DFT results

HSE06 on r²SCAN+rVV10 geometries gives a polar o-phase (Pca21) HfO2 (001) film with 6 layers of metal ions and vacuum on both sides (polar axis c, with 4 H2O taken up on each face per 26 Å² cell, faces named by its polarization as cut) (remark: not checked against measurements; the film left that phase as it relaxed, and what it became depends on the search; some molecules are loosely bound and turn easily; sensitive to the arrangement of H; the k-mesh can miss a band edge) an IP (P⁻ surface) of 7.39 eV and a P− surface electron affinity of 2.63 eV.
one-shot HSE06 on r²SCAN+rVV10 orbitals and geometries predicts that a free-standing (100) film of 4 cation layers cut from cubic (fluorite, Fm-3m) CeO2 (bare) (remark: this method missed its lab check; the k-mesh can miss a band edge) has an IP (bulk VBM, average of both sides) of 8.09 eV.
one-shot HSE06 on r²SCAN+rVV10 orbitals and geometries gives an unsupported (110) slab of rutile TiO2 (space group P42/mnm) containing 6 cation layers (2×1 cell, bare, doped with 2 Sm for Ti and 1 O vacancy per 38 Å² cell, dopants in the second cation layer) (remark: not checked against measurements; the k-mesh can miss a band edge; 4f levels left out) an ionization energy of the surface near the dopants of 8.67 eV and an ionization energy I of the face farther from the dopants of 8.39 eV.
r²SCAN+rVV10 predicts that a free-standing (100) film of 6 cation layers cut from polar orthorhombic (Pca21) Hf0.5Zr0.5O2 (polar axis c, Hf and Zr in alternate planes, 1×2 cell, bare, doped with 2 Sm for Hf and 1 O vacancy per 51 Å² cell, dopants in the second cation layer at the face with the lower vacuum level before doping) (remark: not checked against measurements; the k-mesh can miss a band edge; 4f levels left out) has an ionization potential, face with the higher vacuum level before doping of 7.59 eV, an IE at the face with the lower vacuum level in the undoped film of 6.86 eV, a χ, face with the higher vacuum level pre-doping of 3.97 eV, a χ, face with the lower vacuum level pre-doping of 3.24 eV and a theoretical VBM–CBM gap (counting any surface states) of 3.6 eV.
one-shot HSE06 on r²SCAN+rVV10 orbitals and geometries predicts that a polar o-phase (Pca21) ZrO2 (010) film with 6 layers of metal ions and vacuum on both sides (polar axis c, 2×1 cell, bare, doped with 2 Gd for Zr and 1 O vacancy per 54 Å² cell, dopants in the second cation layer) (remark: not checked against measurements; the doped film is only metastable; the k-mesh can miss a band edge; 4f levels left out) has an ionization energy of the surface near the dopants of 8.74 eV, an ionization energy I of the face farther from the dopants of 8.45 eV, an electron affinity E_ea of the film face nearer the dopant atoms of 3.83 eV, an E_vac − E_CBM at the far surface of 3.53 eV and a theoretical VBM–CBM gap (counting any surface states) of 4.9 eV.
one-shot HSE06 on r²SCAN+rVV10 orbitals and geometries predicts that a free-standing HfO2 slab (parent phase: monoclinic P21/c, orientation: (001), cation layers: 6) (2×1 cell, bare, doped with 2 Dy for Hf and 1 O vacancy per 53 Å² cell, dopants in the middle layers) (remark: not checked against measurements; the k-mesh can miss a band edge; 4f levels left out) has an ionization energy of the surface with the higher vacuum level of 8.18 eV, an ionisation energy I measured to the lower of the slab's two vacuum levels of 7.70 eV, an EA (higher-vacuum-level surface) of 3.39 eV, an electron affinity (EA) on the lower-vacuum-level side of 2.91 eV and a theoretical VBM–CBM gap (counting any surface states) of 4.8 eV.
r²SCAN+rVV10 gives an unsupported (100) slab of rutile GeO2 (space group P42/mnm) containing 6 cation layers (2×2 cell, with 5 H2O taken up on each face per 51 Å² cell) (remark: the same calculation in HSE06 missed its lab check; some molecules are loosely bound and turn easily; sensitive to the arrangement of H; the k-mesh can miss a band edge) an IP (bulk VBM, average of both sides) of 6.56 eV.
one-shot HSE06 on r²SCAN+rVV10 orbitals and geometries predicts that a polar o-phase (Pca21) HfO2 (100) film with 6 layers of metal ions and vacuum on both sides (polar axis c, 1×2 cell, bare, doped with 1 Ca for Hf and 1 O vacancy per 51 Å² cell, dopants in the second cation layer) (remark: not checked against measurements; includes a move of the O vacancy to the surface; the k-mesh can miss a band edge) has an ionization energy of the surface near the dopants of 8.29 eV, an ionization energy I of the face farther from the dopants of 8.45 eV, an electron affinity E_ea of the film face nearer the dopant atoms of 2.73 eV, an E_vac − E_CBM at the far surface of 2.89 eV and a theoretical VBM–CBM gap (counting any surface states) of 5.6 eV.
r²SCAN+rVV10 predicts that a freestanding GaN thin film with (0001) orientation and 7 cation layers derived from the wurtzite structure (P63mc) (2×2 cell, with 3 × (OH⁻ added on the positive face and H⁺ added on the negative face) per 35 Å² cell) (remark: not checked against measurements; sensitive to the arrangement of H; the k-mesh can miss a band edge) has an ionisation potential at the positive polar surface of 5.13 eV, an IP (P⁻ surface) of 4.17 eV, an E_vac − E_CBM at the positive polar face of 2.92 eV, a P− surface electron affinity of 1.96 eV and a theoretical VBM–CBM gap (counting any surface states) of 2.2 eV.
r²SCAN+rVV10 predicts that a free-standing HfO2 slab (parent phase: monoclinic P21/c, orientation: (-111), cation layers: 6) (bare, doped with 2 La for Hf and 1 O vacancy per 44 Å² cell, dopants in the second cation layer) (remark: not checked against measurements; includes a move of the O vacancy to the surface; the k-mesh can miss a band edge) has an ionization energy of the surface near the dopants of 6.85 eV, an E_vac − E_CBM at the far surface of 2.58 eV and a theoretical VBM–CBM gap (counting any surface states) of 4.2 eV.
one-shot HSE06 on r²SCAN+rVV10 orbitals and geometries predicts that a polar o-phase (Pca21) ZrO2 (101) film with 8 layers of metal ions and vacuum on both sides (polar axis c, with 1 × (O replaced by NH) on each face per 37 Å² cell) (remark: not checked against measurements; it may have no barrier to the lower form; sensitive to the arrangement of H; only metastable; the k-mesh can miss a band edge) has an ionisation potential at the positive polar surface of 5.32 eV, a P− surface electron affinity of 3.02 eV and a theoretical VBM–CBM gap (counting any surface states) of 3.9 eV.
one-shot HSE06 on r²SCAN+rVV10 orbitals and geometries gives a free-standing (-111) film of 6 cation layers cut from monoclinic (P21/c) HfO2 (bare, doped with 2 Y for Hf and 1 O vacancy per 44 Å² cell, dopants in the outermost cation layer) (remark: not checked against measurements; the k-mesh can miss a band edge) an ionization energy of the surface near the dopants of 6.46 eV, an ionization energy I of the face farther from the dopants of 7.60 eV, an electron affinity E_ea of the film face nearer the dopant atoms of 1.41 eV, an E_vac − E_CBM at the far surface of 2.54 eV and a theoretical VBM–CBM gap (counting any surface states) of 5.0 eV.
one-shot HSE06 on r²SCAN+rVV10 orbitals and geometries gives an isolated slab with 6 metal-atom layers built from bulk antipolar Pbca Hf0.5Zr0.5O2 in the (001) orientation (indexed on a 10.0 × 5.2 × 5.1 Å cell, Hf and Zr in alternate planes, with 2 × (O replaced by NH) on each face per 53 Å² cell) (remark: not checked against measurements; sensitive to the arrangement of H; the k-mesh can miss a band edge) an ionisation energy (mean of both faces) of 7.15 eV, an E_vac − E_CBM averaged over both faces of 2.36 eV and a theoretical VBM–CBM gap (counting any surface states) of 4.8 eV.
HSE06 on r²SCAN+rVV10 geometries gives a free-standing 4-cation-layer (10-10) slab of hexagonal P-3m1 La2O3 (indexed on a 3.9 × 3.9 × 6.1 Å cell, 2×1 cell, with 2 H2O taken up on each face per 48 Å² cell) (remark: not checked against measurements; sensitive to the arrangement of H; the k-mesh can miss a band edge) an ionization energy of the surface with the higher vacuum level of 6.22 eV, an ionisation energy I measured to the lower of the slab's two vacuum levels of 6.01 eV, an EA (higher-vacuum-level surface) of 1.18 eV, an electron affinity (EA) on the lower-vacuum-level side of 0.97 eV and a theoretical VBM–CBM gap (counting any surface states) of 5.0 eV.
r²SCAN+rVV10 predicts that a t-ZrO2 (101) slab in vacuum (P42/nmc, 6 cation layers) (indexed on a 3.6 × 3.6 × 5.2 Å cell, bare, doped with 2 Sc for Zr and 1 O vacancy per 45 Å² cell, dopants in the outermost cation layer) (remark: not checked against measurements; the k-mesh can miss a band edge) has an ionization energy of the surface near the dopants of 6.60 eV, an ionization energy I of the face farther from the dopants of 6.81 eV, an electron affinity E_ea of the film face nearer the dopant atoms of 2.66 eV, an E_vac − E_CBM at the far surface of 2.87 eV and a theoretical VBM–CBM gap (counting any surface states) of 3.9 eV.
r²SCAN+rVV10 predicts that a polar o-phase (Pca21) Hf0.5Zr0.5O2 (111) film with 6 layers of metal ions and vacuum on both sides (polar axis c, Hf and Zr in alternate planes, 1×2 cell, with 2 × (OH⁻ added on the positive face and H⁺ added on the negative face), doped with 2 Y for Hf and 1 O vacancy per 91 Å² cell, dopants in the middle layers) (remark: not checked against measurements; sensitive to the arrangement of H; the k-mesh can miss a band edge) has an ionisation potential at the positive polar surface of 6.55 eV, an IP (P⁻ surface) of 5.84 eV, an E_vac − E_CBM at the positive polar face of 3.01 eV, a P− surface electron affinity of 2.30 eV and a theoretical VBM–CBM gap (counting any surface states) of 3.5 eV.